Simulation summary

compound  symmetry  system  method  remark  ΔHf [eV per atom]  measured
ReWS3Te  P3m1  -  LDA  doubtful: it includes the strain energy of another functional's geometry  -0.44  -
GaAl₂P₃  I4̄m2, no. 119  -  LDA  -  -0.53  -
MgZn₂O₃  P3m1, no. 156  ordered P3m1 structure with 17% unlike-atom pairs  MACE-MPA-0+D3(BJ) (machine-learned potential)  -  -2.00  -
InGa2As2Sb  P3m1  -  WC  -  -0.15  -
TaNbCSi  R3m, no. 160  -  r²SCAN  -  -0.43  -
LaRu₃Si₂  P6/mmm, no. 191  -  RPBE  doubtful: it includes the strain energy of another functional's geometry  -0.60  -
SiSI₂  C2/m, no. 12  -  PBE  doubtful: it includes the strain energy of another functional's geometry  -0.03  -
HfVN2  P-6m2  -  LAK  doubtful: it includes the strain energy of another functional's geometry  -1.30  -
W2HfCN2  I4/mmm  -  PBEsol  doubtful: it includes the strain energy of another functional's geometry  -0.40  -
PdCuCo4  P4/mmm  -  MACE-MPA-0 (machine-learned potential)  -  0.72  -
Hf₂Ti₂C₃N  R3̄m, no. 166  -  PBE  -  -1.16  -
ordered Hg₀.₅Zn₀.₅Se  P6₃mc, no. 186  -  r²SCAN+SOC  -  -0.53  -
low quartz (SiO₂)  -  -  RPBE  doubtful: it includes the strain energy of another functional's geometry  -2.68  formation enthalpy = -911 kJ/mol, or -3.15 eV/atom (α quartz, 298.15 K)
NbSeTe  P6̄m2, no. 187  ordered P6̄m2 structure with 35% unlike-atom pairs  PBE+D3(BJ)  -  -0.63  -
Cd₂BeS₂Se  Imm2, no. 44  -  PET-OMAD-S (machine-learned potential)  -  -0.66  -
Ta4VC5  R-3m  -  WC  doubtful: it includes the strain energy of another functional's geometry  -0.67  -
PbCaZr₂O₆  P4/mmm, no. 123  -  r²SCAN  -  -3.08  -
ordered Ge₀.₁Si₀.₉  R3m, no. 160  -  r²SCAN  -  0.00  -
ordered Ga₀.₅Sc₀.₅N  P3m1, no. 156  -  MACE-MPA-0 (machine-learned potential)  -  -1.06  -
Al₃BN₄  P3m1, no. 156  -  PET-MAD-S 1.6 (machine-learned potential)  -  -1.33  -
PtIrSi₂  Pmn2₁, no. 31  -  MACE-MPA-0 (machine-learned potential)  -  -0.72  -
Li₂Se  Fm3̄m, no. 225  -  PET-OMat-S (machine-learned potential)  -  -1.27  formation enthalpy = -1.451 eV/atom (298 K)
Te₂TiO₆  P2₁/c, no. 14  -  rSCAN  doubtful: it includes the strain energy of another functional's geometry  -1.86  -
PbCdS₂  P6̄m2, no. 187  -  r²SCAN+rVV10  -  -0.45  -